Task: estimate the RPBE at r²SCAN's lattice result for S on O's site in beta-Ga2O3 (C2/m) (charge +2, at a 3-fold site of O, C1 symmetry, atom: the defect's S, with 1 O and 3 Ga as neighbours).
Answer: Einstein wavenumber ν̃_E in the stiffest direction with the remaining atoms held fixed 439 cm⁻¹

Q: What does r2SCAN meta-GGA give for Be diffusion in bulk Rh (remark: this method missed its lab check)?
A: The Em of the substitutional Be–Rh vacancy pair is 1.21 eV and the migration barrier of the Be interstitial or interstitialcy is 2.32 eV.

Task: estimate the r²SCAN+rVV10 result for the band of the O-H stretch of OH bonded to Si (the lower in wavenumber of 2 such; 2 modes per cell) at the reacting site after the step O-HfCl3* + Me2NNH2 → O-HfCl2(NHNMe2)* + HCl (earlier: HfCl4 binds at O-H and loses Cl as HCl) on OH-terminated α-cristobalite SiO2(101) with 4.9 single Si-OH groups per nm² (supercell cross-section 1.6 nm²) (remark: such values missed their lab check in r2SCAN+rVV10; the product may have lower forms).
Answer: intensity-weighted band center in the harmonic approximation 3806 cm⁻¹, Morse-estimated fundamental ν01 3620 cm⁻¹ and harmonic frequency with H replaced by D 2772 cm⁻¹

Q: What does PBEsol ΔSCF on r²SCAN+rVV10 geometries give for a C atom (bonded to 3 H and N; C-N 1.45 Å; one of 6 alike) of intact adsorbed Sn(NMe2)4 on bare GaAs(110) (coverage 0.74 per nm²) (remark: not checked against measurements; partly dissociated, with a bond stretched by over 18%)?
A: The C 1s XPS peak shift in binding energy, referenced to the C site bonded to 3 H and N in the gas-phase TDMASn precursor is -0.19 eV.

Q: What does r2SCAN meta-GGA give for Hf (P63/mmc)?
A: The lattice constant a is 3.194 Å.

Task: estimate the RPBE//rev-vdW-DF2 result for the surface reaction Ti(CH3)Cl3* + Al* → Ti(CH3)Cl2* + AlCl* on the Al-terminated Al3Ti(110) surface (remark: this method puts whole depositions too far uphill).
Answer: reaction energy relative to isolated adsorbed species, without coadsorbate interactions -0.10 eV

Q: What does HSE06 hybrid DFT give for one C atom replacing Si in the vicinity of the Al2O3/4H-SiC(0001) interface (0.6 Å into the 4H-SiC from interface 2, the C face, (000-1), of 4H-SiC against Al2O3, at a site bonded to 4 C, Fermi level at the VBM of 4H-SiC, against graphite and Si) (remark: one site in one model; includes a wider rearrangement of the stack; not converged with the cell's size; not checked against measurements)?
A: The ΔHf (q = -2) is 8.17 eV.

Q: What does r²SCAN ΔSCF give for the point defect Co_Mg in MgO (Fm-3m, #225) (charge +1, atom: O with 1 Co at 1.99 Å and 5 Mg at 2.10 to 2.25 Å, 2.0 Å from the defect) (remark: such values missed their lab check; the ground state's spin is unsure)?
A: The O 1s core-level binding energy shift from the defect-free crystal is 0.63 eV, the initial-state component of the oxygen 1s XPS chemical shift, referenced to the defect-free host is 1.08 eV and the final-state contribution to the O 1s core-level shift relative to the perfect crystal is -0.45 eV.

Q: What does RPBE//rev-vdW-DF2 give for the reaction SiH2I2* → SiHI2* + H* on Si-terminated Mo3Si(110) precovered with 7.4 Br per nm² (1.35 nm² cell) (remark: the layer rearranges into a higher form than its reference, and a lower one may exist; an adsorbed state may be short-lived; only an estimate, as no saddle converged)?
A: The reverse activation barrier from the separately adsorbed products is 0.23 eV.

Task: estimate the r2SCAN meta-GGA result for the F_i-V_Ga complex in hexagonal GaN (μ_tot(q = -1) = 1 μB, μ_tot(q = -2) = 0 μB) (remark: the spin is unsure; such barriers missed their lab check, and real ones can be far lower).
Answer: ΔEb for electron capture, q = -1 (classical, from potential energy curves along the configuration coordinate) 0.06 eV, non-radiative electron-capture barrier by Marcus theory, starting from charge state -1 0.11 eV and Marcus activation energy for hole capture by the defect in charge state -2 0.68 eV

Q: What does HISS give for interstitial O near the a-HfO2/a-InGa3Zn2O8 interface (3.1 Å deep in a-HfO2 from interface 1, 1 Hf + 2 O bonded in charge state +2, 4 Hf bonded in charge state -2, EF = VBM of amorphous InGa3Zn2O8, O2-molecule chemical potential) (remark: one site in one model; the defect moves or rebonds away from this site; not checked against measurements)?
A: The ΔHf (q = +1) is -1.57 eV and the ΔHf (q = 0) is 0.73 eV.

Task: estimate the RPBE-D3(0) on r²SCAN+rVV10 geometries result for an isolated Cl atom on unsupported monolayer MoS2 (1H phase) with one upper-surface S vacancy (activated complex for permeation) (remark: bonds of the sheet break open; new bonds form within the sheet; the guest pulls one of the sheet's atoms from its place).
Answer: magnetic moment from the integrated net spin density 1 μ_B

Q: What does r2SCAN meta-GGA give for a freestanding (10-10) thin film (t = 1.17 nm) of Pd2Al3 (P-3m1, #164) (10 atomic layers thick, Al-terminated top and bottom, current in the [1-210] direction at 300 K) (remark: not checked against measurements)?
A: The ballistic conductance per unit width is 6.64 G₀/nm, the ballistic electrical conductance divided by cross-section area is 0.440 ×10¹⁵ S/m², the (G_bal/A)/(G_bal/A)_bulk is 0.818 and the conductivity normalised by its bulk value at the same constant τ is 0.711.

Q: What does PBEsol on rescaled r²SCAN geometries give for N bound to the C vacancy in Ta2C (P-3m1, #164) (remark: not checked against measurements)?
A: The base-10 logarithm of the number of vacancies per host atom needed to bind half of the nitrogen atoms at 100 °C is -40.1, the base-10 logarithm of the number of vacancies per host atom needed to bind half of the nitrogen atoms at 400 °C is -22.5 and the base-10 logarithm of the number of vacancies per host atom needed to bind half of the nitrogen atoms at 800 °C is -14.3.

Q: What does rev-vdW-DF2 give for the reaction Ru(Me-amd)2(CO)2* + O* → Ru(Me-amd)2(CO)* + CO2* on Ru(10-15) precovered with 5.9 O per nm² (1.69 nm² cell, Me-amd: N,N'-dimethylacetamidinate) (remark: the layer rearranges into a higher form than its reference, and a lower one may exist; the search may have missed a lower arrangement of the layer; the barrier may be too low, as DFT didn't follow the whole path; DFT didn't follow the whole path)?
A: The Ru-C bond length in the transition state (breaking bond) is 2.04 Å, the carbon-oxygen distance in the activated complex (bond being formed) is 1.92 Å, the abs(ν_imag) at the TS, rigid slab is 447 cm⁻¹, the net Bader charge of the adsorbate at the transition state is -1.09 e and the ZPE difference between transition state and initial state is 0.00 eV.

Q: What does RPBE//r²SCAN+rVV10 give for the etch step (*C)3Si• + ClF3(g) → (*C)3SiF + ClF2(g) (the dangling bond taking F from ClF3) on 4H-SiC(0001) with a single hydrogen atom chemisorbed on each first-layer Si atom (supercell cross-section 0.98 nm²) (remark: not checked against measurements; a structure isn't fully relaxed; on the hexagonally stacked one of this polytype's two terraces)?
A: The reaction energy from separated reactants to separated products is -4.23 eV.